Calculated properties

GdSnO (P4/nmm) | DFT-HSE06 (remark: without LO-TO splitting) | highest Γ-point phonon frequency 490 1/cm
YAlO3 (R-3c), -1.2% biaxial strain in the (0001) plane | PET-MAD-S 1.6 (machine-learned potential) | ΔE vs. the undeformed cell 4.705 meV/atom | average in-plane normal stress (+ tensile, − compressive) -6.183 GPa
LiMgAgTe₂ (I4̄m2) | r2SCAN0 | calculated bandgap energy 2.59 eV
TaRuAs (F4̄3m) | PET-OMat-S (machine-learned potential) | incompressibility 178 GPa